Calculated properties

According to r²SCAN, V_O defect in the interface region of SiO2 on Si(110) (2-coordinated site (all Si) in amorphous SiO2, 0.2 Å away from interface 1) (remark: one site in one model; one charge is only metastable; the same calculation in HSE06 missed its lab check) has a transition level above valence band of Si (+1/0) of -1.75 eV.